| compound | space group | method | result |
|---|---|---|---|
| Pd₄Au₃Pb | No. 69 | DFT-r2SCAN | density 15.04 g/cm³; energy above competing phases 9 meV/atom; cohesive energy 3.88 eV/atom; states at Fermi level 0.31 per eV per atom |
| ZnIn₂As₂Se | No. 44 | DFT-r2SCAN | density 5.44 g/cm³; energy above competing phases 34 meV/atom; cohesive energy 2.93 eV/atom |